Simulation summary

[HSE06 hybrid DFT] 3C-silicon carbide in F4̄3m, zinc-for-silicon substitution (Zn(Si)): nearest-neighbor Zn-C distance (charge state +1) = 2.06 Å, Δr(Zn) from the lattice site, q = +1 = 0.01 Å, nearest-neighbor Zn-C distance (charge state 0) = 1.98 Å, Δr(Zn) from the lattice site, q = 0 = 0.07 Å, nearest-neighbor Zn-C distance (charge state -1) = 2.01 Å, Δr(Zn) from the lattice site, q = -1 = 0.08 Å